{"compound": "amorphous InGaZnO4 quenched at 3 K/ps", "system": "O atom (bonded to 1 In, 1 Ga and 1 Zn; 3.27 Å from the defect) (the higher in coupling of 2 such) at an O vacancy (charge 0; the missing O was bonded to 1 In, 1 Ga and 2 Zn; nearest metals Zn at 1.4 Å, Zn at 1.7 Å, In at 2.3 Å, Ga at 2.7 Å and Ga at 3.1 Å)", "method": "HSE06 on r²SCAN geometries", "remark": "such values missed their lab check; a learned potential made the glass; includes a lasting rearrangement of the glass", "quadrupole coupling C_Q of ¹⁷O [MHz]": 4.15}